formula  space group  method  remark  enthalpy of mixing ΔH_mix with respect to pure Im-3m rubidium and Im-3m sodium [meV/atom]
RbNa3  Fm-3m  PET-OMat-S (machine-learned potential)  doubtful: the cell and its end members may not have kept one structure  42.12